MgO, Be_Mg center / hybrid DFT (HSE06) (remark: this charge state isn't settled) / distance from the Be atom to its nearest neighbour, O (charge 0) 1.65 Å / displacement of the Be atom from the lattice site (charge 0) 0.61 Å
HfO2 (Pca21), Be on Hf's site / DD-RSH-CAM (remark: this charge state isn't settled) / distance from the Be atom to its nearest neighbour, O (charge -2) 1.54 Å / displacement of the Be atom from the lattice site (charge -2) 1.05 Å